[evGW0@PBEsol] LiNGeO [R-3]: calculated lowest direct band-gap energy E_dir = 3.062 eV